Computed values

Task: estimate the HSE result for As1 Au1 Ge1 in No. 156.
Answer: electronic density of states near the Fermi level (within about 0.2 eV) 0.359 states/eV per atom and Fermi velocity averaged over the Fermi surface 11.26 10⁵ m/s

Q: What does WC give for SnAs3 in Pmm2?
A: The electronic density of states near the Fermi level (within about 0.2 eV) is 0.479 states/eV per atom.